Calculated properties

Crystal & Symmetry & Functional & Remark & Heat of formation [eV per atom] & experiment \\
\hline
CaTa$_{4}$O$_{11}$ & P6$_{3}$22 & rVV10 & - & -3.1 & - \\
rutile FeF2 & P42/mnm & PBE+D3 & D3 may have made this false & -1.9 & formation enthalpy = -706 kJ/mol (TiO2 type) \\
c-Zr3N4 & I-43d & optB88-vdW & - & -1.8 & - \\
RbPSe$_{6}$ & Pca2$_{1}$ & LAK & - & -0.4 & - \\